First-principles data

* Cl–Si–O–Si(O)–H dimers: r2SCAN ΔSCF with a full core hole oxygen 1s binding-energy shift ΔE_B -0.57 eV, shift in 2p binding energy of the Si atom on the left 1.75 eV
* surface of HO–Si–Si(O)–SH dimers at a strain of −1.7%: VASP (PBE, initial state) oxygen 1s binding-energy shift ΔE_B -0.10 eV, ΔE_B(Si 2p) of the right atom 0.65 eV